H-terminated Si(111) (one H per surface Si) after addition of 2.6 HF per nm², recoil ejection of F from the surface, single trajectory, topmost F bonded to 1 surface Si atom and given 4.881 eV of kinetic energy along the outward normal, 1.15 nm² supercell, T = 0 K; r2SCAN molecular dynamics; potential energy gain after 7.88 fs: 0.82 eV; potential energy gain after 16.75 fs: 1.78 eV; potential energy gain after 33.25 fs: 1.93 eV; potential energy gain after 55.75 fs: 3.13 eV; potential energy gain after 142.75 fs: 4.06 eV
fluorinated monoclinic HfO2(001), with 7.6 bridging F per nm², then modified (added HF: 0.9 per nm²), recoil ejection of OH from the surface, single trajectory, recoil energy 7.634 eV, whole OH group kicked along the outward surface normal, 2 O–Hf bonds to the surface, group's O atom 0.96 Å below the topmost atom, 1.06 nm² cell, 0 K; r2SCAN molecular dynamics; potential energy gain after 5.96 fs: 1.43 eV; potential energy gain after 12.97 fs: 3.55 eV; potential energy gain after 21.56 fs: 4.76 eV; potential energy gain after 33.56 fs: 6.05 eV; potential energy gain after 46.82 fs: 6.38 eV; potential energy gain after 63.74 fs: 6.56 eV